Au2BrI (P42cm) by TASK → mean electron effective mass 0.55 m_e